Computed values

cubic Si (Fd-3m, No. 227), thallium replacing silicon at the Shockley partial of 90° character, Burgers vector 1/6⟨112⟩, line along ⟨110⟩, glide plane (111), core structure: glide set, with the double-period reconstruction, one defect per 15.4 Å of line; DFT (r2SCAN) (remark: this method missed its lab check); binding energy to the dislocation in charge state -1 (positive = attractive) 0.77 eV; binding energy to the dislocation in charge state 0 (positive = attractive) 0.74 eV